## Ga2Se5 (#87)
HSE06 results
volume: 25.5 Å³ per atom

## PdIrSi2 (#11)
r2SCAN results
volume: 14.6 Å³ per atom

## MoTa (#47)
MACE-MPA-0 (machine-learned potential) results
volume: 16.8 Å³ per atom

## Ta2Mo4RuIr (Pmmm)
vdW-DF3-opt1 results
volume: 15.7 Å³ per atom

## ULi4O5 (#87)
r2SCAN results
volume: 9.9 Å³ per atom

## VNbTa2O10 (#115)
HSE06 results
volume: 13.6 Å³ per atom

## TiNiZnIn (F-43m)
PBEsol results
volume: 14.7 Å³ per atom

## Nb2Ti3ZrSb2 (#107)
PET-OMat-S (machine-learned potential) results
volume: 19.1 Å³ per atom

## Pd3Pt9Al4 (Amm2)
EAM (force field) results
remark: doubtful
volume: 14.9 Å³ per atom

## Ni6SnTeSe (I4mm)
PBEsol results
volume: 14.1 Å³ per atom

## PtCo2Te6 (#162)
PBEsol results
volume: 22.5 Å³ per atom

## Bi2Ba3S8 (#164)
PBEsol+D3(BJ) results
volume: 27.1 Å³ per atom

## Ca4PS2Cl (#139)
r2SCAN results
volume: 23.9 Å³ per atom

## AuAgY3La (#139)
SOGGA results
volume: 25.8 Å³ per atom

## Al4RuFeTi2 (#115)
HSE06 results
volume: 13.6 Å³ per atom

## InCu4Pd7 (#2)
SevenNet-0 (machine-learned potential) results
volume: 14.8 Å³ per atom

## Zn4Y2Mg (#12)
r2SCAN results
volume: 19.9 Å³ per atom

## Ga2LuLaO6 (#155)
HSE06 results
volume: 11.3 Å³ per atom

## Bi2S2Te (#8)
r2SCAN+D3(BJ) results
volume: 28.7 Å³ per atom

## L12 Ni3Ge (Pm-3m)
LDA results
volume: 10.6 Å³ per atom

## Ag4PtNb (#10)
PET-MAD-S 1.6 (machine-learned potential) results
volume: 17.1 Å³ per atom

## CoNiAu2Sn8 (I4/mmm)
BLYP results
volume: 25.2 Å³ per atom

## MgSc2Ge2 (P4/mbm)
r2SCAN results
volume: 19.3 Å³ per atom

## InCu (#123)
PBEsol results
volume: 16.7 Å³ per atom